BeTiN2 in P3m1; HSE; calculated band gap: 2.2 eV
Fe₈O₉(OH)₆ in C2, monoclinic; the RPA on the spins' coupling (on r2SCAN+U's orbitals); FM stabilisation energy in the random-phase approximation (RPA): -183 meV per magnetic atom
Ba₂IrHO₃ in Immm, orthorhombic; r²SCAN; D_calc: 8.23 g/cc; signed distance to the hull of all other phases (positive above): 171 meV/atom; crystal binding energy relative to isolated atoms: 5.00 eV atom⁻¹; electronic density of states at the Fermi level N(EF): 0.23 per eV per atom
BaLaFe₄As₄ in P4/mmm, tetragonal, double counting: fixed, bands: r2scan, kelvin: 600; r2SCAN+DMFT at 600 K with a fixed double counting, paramagnetic; Eg (DMFT, paramagnetic): 0.0 eV; largest dynamically screened local magnetic moment along a single axis in the paramagnetic phase (DMFT): 1.33 μ_B; highest DMFT-calculated instantaneous local moment along the quantization axis: 2.19 μ_B
MnFeF₅ in P-1, triclinic; r2SCAN+U; D_calc: 3.74 g/cc; signed distance to the hull of all other phases (positive above): 22 meV/atom
In₃Ge₂ in Pm-3m, cubic; r²SCAN; total magnetic moment per atom: 0.0 μB/atom
Ni9Ge in P4/mmm, double counting: fixed, bands: pbesol, kelvin: 600; PBEsol+DMFT at 600 K with a fixed double counting, paramagnetic; Eg (DMFT, paramagnetic): 0.0 eV; DFT+DMFT mass enhancement factor: 2.04; Sommerfeld coefficient γ per formula unit from DMFT: 144.4 mJ/(mol K²); largest dynamically screened local magnetic moment along a single axis in the paramagnetic phase (DMFT): 0.32 μ_B; highest DMFT-calculated instantaneous local moment along the quantization axis: 1.05 μ_B
SrTiNb2N5 in C2/m; r²SCAN; D_calc: 5.50 g/cc; signed distance to the hull of all other phases (positive above): -13 meV/atom; crystal binding energy relative to isolated atoms: 6.18 eV atom⁻¹; electronic density of states at the Fermi level N(EF): 0.14 per eV per atom